1. alpha-quartz SiO2 (space group P3221), Pt on Si's site, charge +1, spin 1/2, about C2 symmetry, nucleus: Si with 4 O at 1.60 to 1.62 Å, 5.63 Å from the atom with the most spin, mean of 2 alike: DFT-HSE06 (remark: the ground state is unsure; the isotropic part lacks core polarization) isotropic HFCC of ²⁹Si 0.63 MHz, anisotropic ²⁹Si hyperfine constant b (A∥ = a + 2b) -0.15 MHz
2. Si (elemental silicon), Pd$_\text{Si}$ center, charge +1, spin 1/2, about C3v symmetry, nucleus: Si with 3 Si at 2.34 to 2.38 Å and 1 Pd at 2.38 Å, 3.99 Å from the atom with the most spin, mean of 3 alike: DFT-HSE06 (remark: rough, as it's sensitive to the k-mesh; the isotropic part lacks core polarization) isotropic HFCC of ²⁹Si -8.52 MHz, anisotropic ²⁹Si hyperfine constant b (A∥ = a + 2b) -3.94 MHz